r²SCAN+rVV10 gives fcc cobalt(111)/nickel(111) a work of separation of 5.14 J/m², a shortest distance across of 2.46 Å and a contact potential of 0.268 eV.
r²SCAN+rVV10 predicts that Pm-3m ZrRu(100) on Pmn21 Cu3PSe4(110) has a shortest distance across of 2.56 Å and an interface dipole of -0.247 eV.
r²SCAN+rVV10 with HSE06 band edges predicts that Fm-3m TiN(100) on Fm-3m Tl2PtCl6(100) (remark: this method failed a lab check: a barrier's change between two metals on one substrate) has an electron barrier of 0.477 eV and a hole barrier of 2.08 eV.
r²SCAN+rVV10 gives Fm-3m TbN(100) on P-43m Cu3NbS4(100) a shortest distance across of 1.86 Å.
r²SCAN+rVV10 predicts that MgGa<sub>2</sub>SnN<sub>4</sub> (#121) has a density of 5.63 g/cm³, an energy above competing phases of 44 meV/atom and a cohesive energy of 4.41 eV/atom.
r²SCAN+rVV10 gives 2L-SiP (remark: this method failed a lab check: normal stiffness) a normal stiffness of 37.5 GPa/nm.
r²SCAN+rVV10 with HSE06 band edges predicts that a film of niobium diarsenide (20-1) on Ba<sub>3</sub>As<sub>14</sub>(001) (remark: this method failed a lab check: a barrier's change between two metals on one substrate) has an electron barrier of 0.657 eV and a hole barrier of 1.10 eV.
r²SCAN+rVV10 with HSE06 band edges predicts that an iron trigallide (101)/titanium dioxide (100) (P4<sub>2</sub>/mnm) stack has a valence offset (film less substrate) of 2.34 eV and a conduction offset (film less substrate) of -0.113 eV.